Calculated properties

| Formula | Symmetry | Case | Method | Result |
|---|---|---|---|---|
| Au₃Pd | I4/mmm, #139 | - | r²SCAN | density 17.21 g/cm³; mean distance to the nearest neighbour 2.859 Å; lattice constant a 4.119 Å; lattice constant c 7.930 Å; shortest distance from Au to another atom 2.859 Å |
| AgMgRbTe₂ | I4̄m2, #119 | uniaxially strained by +1% along [001] | QSGW | computed smallest direct gap 3.123 eV |
| GaMoHf | P4/nmm, #129 | - | GGA-PBEsol | density of states within about 0.4 eV of the Fermi level 0.427 states/eV per atom |
| Li2TlAsO4 | I-42m | - | r²SCAN | volume 13.3 Å³/atom |